Task: estimate the MACE-MPA-0 (machine-learned potential) result for orthorhombic magnesium tin antimonide (MgSnSb2) (Ima2).
Answer: lowest zone-center optical phonon frequency (negative if imaginary) -94.05 cm-1

Task: estimate the GFN1-xTB (tight binding) result for cubic AlP (-1% biaxial strain in the (110) plane).
Answer: lowest zone-center optical phonon frequency (negative if imaginary) 373.2 cm-1

Q: What does PET-OMAD-S (machine-learned potential) give for tetragonal lead magnesium hydride (Pb2MgH6) (I4/mmm)?
A: The lowest zone-center optical phonon frequency (negative if imaginary) is -402.8 cm-1.

Q: What does PET-OMat-S (machine-learned potential) give for tetragonal ZrTaCu2 intermetallic (P4mm)?
A: The lowest zone-center optical phonon frequency (negative if imaginary) is -48.38 cm-1.

Q: What does PBE+D3(BJ) give for hexagonal zinc oxide (ZnO) (P6_3/mmc)?
A: The lowest zone-center optical phonon frequency (negative if imaginary) is 21.84 cm-1.

Q: What does PBE+D3 give for a 2D form of gallium selenide (GaSe) (+1% uniaxial strain along a shortest lattice vector)?
A: The lowest zone-center optical phonon frequency (negative if imaginary) is 54.50 cm-1.

Q: What does MACE-MPA-0 (machine-learned potential) give for tetragonal Al2AsGa2Sb3 (P-4m2)?
A: The lowest zone-center optical phonon frequency (negative if imaginary) is 55.87 cm-1.

Task: estimate the PBEsol result for Zn4S3Se (Pm).
Answer: lowest zone-center optical phonon frequency (negative if imaginary) 56.23 cm-1, ε∞ (isotropic average) 6.331 and static refractive index n(0) averaged over directions 2.516

Q: What does EAM (force field) give for Fe3Co2Pd (P-3m1)?
A: The lowest zone-center optical phonon frequency (negative if imaginary) is 133.0 cm-1.

Task: estimate the PET-OMat-S (machine-learned potential) result for NbMnB2 (Amm2).
Answer: lowest zone-center optical phonon frequency (negative if imaginary) 228.2 cm-1

Task: estimate the PET-OMAD-S+D3(BJ) (machine-learned potential) result for 1T-HfS2 (+3.38% shear strain between [1-100] and [11-20]).
Answer: lowest zone-center optical phonon frequency (negative if imaginary) 151.4 cm-1

Q: What does PBEsol give for tetragonal As2Ga3P (I-4m2)?
A: The lowest zone-center optical phonon frequency (negative if imaginary) is 71.32 cm-1.

Q: What does PBE give for tetragonal Al2AsP (P-4m2) (+5.4% shear strain between [100] and [001])?
A: The lowest zone-center optical phonon frequency (negative if imaginary) is 120.4 cm-1.

Q: What does rigid-ion Morse (force field) give for MgZnO2 (P4/mmm) (-1% uniaxial strain along [100])?
A: The lowest zone-center optical phonon frequency (negative if imaginary) is 203.5 cm-1.

Task: estimate the PET-MAD-S 1.6 (machine-learned potential) result for Na6CSe (P-6m2).
Answer: lowest zone-center optical phonon frequency (negative if imaginary) -134.7 cm-1

Task: estimate the LDA result for rhombohedral aluminum gallium oxide (AlGaO3) (R32).
Answer: lowest zone-center optical phonon frequency (negative if imaginary) 189.8 cm-1